DFT results

ScZrSi2 [Amm2]
functional: r2SCAN meta-GGA
imaginary part of the interband dielectric function at 0.5 eV: 32
imaginary part of the interband dielectric function at 0.75 eV: 30
imaginary part of the interband dielectric function at 1 eV: 24
imaginary part of the interband dielectric function at 1.25 eV: 23
imaginary part of the interband dielectric function at 1.5 eV: 19
imaginary part of the interband dielectric function at 2 eV: 16

PtSeS [P21/m]
functional: r2SCAN+rVV10
dE_g/dP: -339 meV/GPa
calculated volumetric deformation potential of the energy gap: 7.74 eV
calculated change in the smallest direct energy gap per unit volumetric strain: 5.67 eV
bulk modulus under hydrostatic loading: 22.9 GPa

Fe5Mn3 [Pmm2, orthorhombic]
functional: r2SCAN meta-GGA
per-atom electron population of the occupied Mn(3d) states: 5.7
mean energy of the filled manganese 3d states measured from the Fermi level: -2.74 eV
per-atom electron population of the occupied Fe(3d) states: 6.8
mean energy of the filled iron 3d states measured from the Fermi level: -2.37 eV

Cu3Se2O6Cl2 [P-1, triclinic]
functional: HSE06 hybrid DFT
calculated minimum direct band gap: 3.17 eV

BaSn3S4 [Pm]
functional: r2SCAN+rVV10
K0: 40 GPa

ULi2CsCl6 [C2/c, monoclinic]
functional: r2SCAN+U
net magnetic moment μ: 0.30 Bohr magnetons per atom

Al8Pd4Sr [I4/mmm, tetragonal]
functional: r2SCAN meta-GGA
elastic modulus c11: 245 GPa
elastic modulus c12: 57.4 GPa
elastic modulus c13: 57.7 GPa
elastic modulus c33: 237 GPa
elastic modulus c44: 61.9 GPa
elastic modulus c66: 63.2 GPa

HfPuCl6 [C2/m, monoclinic]
functional: r2SCAN+rVV10
hafnium electric field gradient (Vzz): 7.77 ×10²¹ V/m²
EFG asymmetry parameter η at the Hf site: 0.02
magnitude of the Hf quadrupole coupling constant: 633 MHz
maximum hafnium nuclear quadrupole resonance (NQR) frequency: 136 MHz

C8H20N2O9 [C2/c, monoclinic]
functional: r2SCAN+rVV10
⟨q_Bader⟩(C): 0.94 e
⟨q_Bader⟩(H): 0.30 e
⟨q_Bader⟩(O): -1.25 e
⟨q_Bader⟩(N): -1.17 e

AuRuLa4 [C2/c, monoclinic]
functional: r2SCAN meta-GGA
per-atom electron population of the occupied Au(5d) states: 9.5
mean energy of the filled gold 5d states measured from the Fermi level: -4.92 eV

TaTe3 [P21/m, monoclinic]
functional: r2SCAN+rVV10
total DOS at the Fermi energy calculated with SOC: 0.20 per eV per atom

Na2S3 [C2/c, monoclinic]
functional: r2SCAN meta-GGA
DOS effective mass md* of the conduction band: 4.8 m_0
effective DOS Nc (T = 300 K): 2.6e+20 per cm³
spacing of the two lowest CBs: 0.62 eV
effective mass of holes: 1.3 m_0
hole DOS mass mdh: 2.0 m_0
effective DOS Nv (T = 300 K): 7.1e+19 per cm³